Simulation summary

Formula & Symmetry & Case & Functional & Result \\
\hline
NbMoTiVSi4 & Pmm2 & 1 + 1 superlattice & r²SCAN & density of states within about 0.4 eV of the Fermi level 0.507 states/eV per atom \\
PtSe2 & - & 2D sheet, two layers, parallel, Se over Pt & PBE & electron affinity 4.35 eV \\
SnSeTe & - & sheet & PBE+D3(BJ) & lattice constant a 3.937 Å; mean distance to the nearest neighbour 2.818 Å; height between the outermost atoms 3.421 Å \\
Ta3AsP2 & Imm2 & - & PBE & density 11.43 g/cm³; mean distance to the nearest neighbour 2.542 Å; lattice constant a 3.389 Å; lattice constant b 10.11 Å; lattice constant c 11.54 Å; mean distance from Ta to its 6 nearest neighbours 2.570 Å \\
Ru4Ir2CoNi & P4/mmm & 1 + 1 superlattice & r²SCAN & density of states within about 0.4 eV of the Fermi level 1.265 states/eV per atom \\
SrMgZnN2 & P2/m & 1 + 1 superlattice & GLLB-SC & electron effective mass 0.20 electron masses \\
InPN2 & - & 2D sheet, two layers, parallel, N over N & PBE+D3 & density of states within about 0.2 eV of the Fermi level 0.213 states/eV per atom \\
PdGe & P63/mmc & - & PBE & density of states within about 0.4 eV of the Fermi level 0.454 states/eV per atom \\
HfWN2 & P-6m2 & - & PET-MAD-S 1.6 (machine-learned potential) & elastic constant C44 176.3 GPa; highest zone-centre vibration of the computed cell 647.6 cm⁻¹; Poisson's ratio (Hill average) 0.250; longitudinal speed of sound in a polycrystal 5.801 km/s; transverse speed of sound in a polycrystal 3.351 km/s; elastic Debye temperature 504.0 K \\
Pb2SiGeC4 & P3m1 & 1 + 1 superlattice & PBE+D3(BJ) & volume 14.8 Å³ per atom \\
TiSe2 & - & 2D sheet & LDA & density of states within about 0.2 eV of the Fermi level 0.312 states/eV per atom \\
AgCuIn2Se4 & I-4 & - & LDA & volume 24.7 Å³ per atom \\